DFT results

## CH2CHCH2* → CH2CHCH* + H* on Co/Si-terminated CoSi(100)
r2SCAN+rVV10//rev-vdW-DF2 results
remark: the same calculation in rev-vdW-DF2 missed its lab check; the barrier may be too low, as DFT didn't follow the whole path; the slab's lower magnetic state isn't used
activation barrier from the adsorbed reactant: 1.38 eV

## the reaction C2H5* → C2H4* + H* on Al-terminated γ-TiAl(110)
rev-vdW-DF2 results
remark: this method missed its lab check
activation barrier from the adsorbed reactant: 0.95 eV